First-principles data

Formula	System	Functional	Remark	Sphere-projected s population difference for the same atom (defective minus defect-free)
InGaZnO₄ (amorphous)	In atom (with a share of the trapped electrons; neighbours O at 2.20, 2.25, 2.26 and 2.35 Å; nearest metal Zn at 2.76 Å; 1.75 Å from the defect) at an O vacancy (charge 0; the missing O was bonded to 1 In, 1 Ga and 1 Zn; nearest metals In at 1.8 Å, Zn at 1.9 Å, Ga at 2.3 Å, In at 2.9 Å and In at 3.5 Å)	r2SCAN	a learned potential made the glass	0.17